- gas-phase oxidative-addition pathway from W(CO)₅ + HI to WHI(CO)₅: r2SCAN-D4//ωB97X-D3(BJ) (remark: the same calculation in ωB97M-V missed its lab check on transition metals' reaction enthalpies) enthalpy of reaction at 298 K -112.6 kJ mol⁻¹
- gaseous BCl(AsH3), name: (arsine)chloroboron: binary-encounter-Bethe (BEB) theory on Hartree-Fock orbitals with an ωB97M-V threshold (remark: not checked against measurements) total electron-impact ionization cross section at 70 eV 10.4 Å², total electron-impact ionization cross section at 100 eV 9.70 Å², total electron-impact ionization cross section at 200 eV 7.24 Å², total electron-impact ionization cross section at 500 eV 4.05 Å², total electron-impact ionization cross section at 1000 eV 2.41 Å²
- vitreous SiO₂, one H2O molecule, at rest in the deepest energy well of a single cell, centered 2.69 Å from the closest atom of the undisturbed matrix, with a closest contact of 2.06 Å between H and O: r2SCAN+rVV10 (remark: a learned potential made the glass) 7th highest harmonic normal-mode frequency of the gas species with the glass network fixed 190 cm^-1, 8th highest harmonic normal-mode frequency of the gas species with the glass network fixed 130 cm^-1, 9th highest harmonic normal-mode frequency of the gas species with the glass network fixed 70 cm^-1
- the gas-phase dissociative ionization e⁻ + ZrCpH → ZrH⁺ + Cp + 2 e⁻: B2GP-PLYP-D3(BJ)//ωB97X-D3(BJ) (remark: not checked against measurements) reaction threshold energy from thermochemistry at 0 K 11.46 eV
- a-InGaO (In:Ga = 3:1), O atom (bonded to 3 In; to 4 In without the defect; 3.36 Å from the defect) at an O vacancy holding one H (charge +1; as H on metal; the missing O was bonded to 2 In and 1 Ga; nearest metals Ga at 1.8 Å, In at 2.6 Å, In at 2.6 Å, Ga at 2.9 Å and In at 3.6 Å): HSE06 on r2SCAN geometries (remark: such values missed their lab check; a learned potential made the glass; the sign means little, as η is near 1) oxygen-17 quadrupolar coupling C_Q 3.70 MHz
- cubic aluminum (Fm3̄m), cleavage along a (111) plane decorated with H interstitials, hydrogen sheet of 29.04 atoms per nm², i.e. 2 per primitive 1×1 cell, uncharged cell, split between atomic planes separated by 2.30 Å, surface then relaxed with the hydrogen on it: r2SCAN (remark: the height means little) lower of the 2 distinct heights h_H of hydrogen over the uppermost host-lattice atom 3.29 Å, height h_H relative to the uppermost host atom (maximum of 2 different values) 3.89 Å
- interstitial Cl in amorphous In-Zn oxide (In:Zn = 1:1), at a site where it rests at charge -1 as a chloride ion, with Cl bonded to In at 2.41 Å, Zn at 2.61 Å, Zn at 2.80 Å, Fermi level at the conduction band minimum, against ½Cl2: DD-PBE0 (remark: a learned potential made the glass; not checked against measurements; one site in one model) E^f (q = -1) -1.17 eV
- interstitial Cl in the Ir(111) subsurface, areal chlorine concentration 1.7 nm⁻², lowest-energy configuration with the atom 2.15–4.3 Å below the surface: rev-vdW-DF2 (remark: a whole plane shifted sideways, so it may depend on the slab's size; metastable, as a structure with a displaced host atom lies over 1 eV lower) maximum displacement of the host atoms 1.41 Å, host deformation energy 7.21 eV
- one Hf atom on free-standing monolayer 1H-WSe2 with one Se vacancy in the upper face, where it lands from above, in a periodic sheet of 80 atoms: r2SCAN+rVV10 energy of the highest occupied state referenced to the atom-side vacuum level -4.89 eV, energy of the lowest unoccupied state referenced to the atom-side vacuum level -3.42 eV
- antiparallel bilayer of WSi2N4 in AbBcBbA BaAcAaB stacking, anion positions in capital letters, lowest atomic plane first: HSE06 on r2SCAN+rVV10 geometries (remark: not checked against measurements) Γ-point valence band edge referenced to the upper vacuum level -5.514 eV, layer-projected weight of the valence band maximum (VBM) on layer 1 from the bottom 50 %, layer-projected weight of the valence band maximum (VBM) on layer 2 from the bottom 50 %, E_CBM at K w.r.t. the vacuum above the top surface -2.824 eV, proportion of the conduction-band-edge state localised in layer 1 from the bottom 50 %, proportion of the conduction-band-edge state localised in layer 2 from the bottom 50 %
- amorphous indium gallium zinc oxide with an atomic ratio of In:Ga:Zn = 2:3:1, O atom (bonded to 2 In and 1 Ga at 1.87 to 2.14 Å), defect-free quenched configuration #2: r2SCAN (remark: such values missed their lab check; a learned potential made the glass) oxygen-17 quadrupolar coupling C_Q -4.16 MHz, quadrupole asymmetry parameter η 0.89
- silicon (100)-(2×1) surface, dimer dangling bonds each saturated by one H, reaction Si-H* + SiMe3(OEt) → Si-SiMe3* + EtOH (ligand exchange on a hydrogen-ended surface), surface supercell of 1.18 nm²: r2SCAN+rVV10 change in activation energy on including ZPE, with the adsorbed state as the initial state 0.04 eV, ΔZPE of the transition state relative to the separated reactants 0.04 eV, ZPE correction to the adsorption energy of the unreacted adsorbed state 0.00 eV, zero-point vibrational energy (ZPVE) correction to the reaction energy between separated reactants and separated products 0.08 eV
- dissociative electron capture by gaseous WOF₂ to give WOF⁻ and atomic fluorine: CCSD(T)//ωB97X-D3(BJ) (remark: not checked against measurements; a ground state's spin is unsure) reaction threshold energy from thermochemistry at 0 K 4.28 eV
- amorphous indium gallium zinc oxide with an atomic ratio of In:Ga:Zn = 5:1:3, Zn atom (bonded to 5 O; 3.49 Å from the defect) at interstitial H (charge +1; as a hydroxyl; nearest metals Zn at 2.3 Å, In at 2.6 Å, In at 2.7 Å, In at 2.8 Å and In at 2.9 Å): LAK on r2SCAN geometries (remark: such values missed their lab check; a learned potential made the glass) ⁶⁷Zn quadrupolar coupling constant C_Q -10.8 MHz
- gas-phase electron-impact dissociative ionization RuF(CO)₃ + e⁻ → CO⁺ + RuF(CO)₂ + 2e⁻: r2SCAN-D4//ωB97X-D3(BJ) (remark: not checked against measurements) reaction threshold energy from thermochemistry at 0 K 15.00 eV
- HBr adsorbed on the clean α-Al₂O₃(0001) surface, coverage 0.73 per nm², reacted: split into Br (on Al) and H (on O), 1 Br-H bond opened: r2SCAN+rVV10 (remark: not checked against measurements) adsorption energy of the reacted state relative to the gas-phase molecule (negative if exothermic) -2.25 eV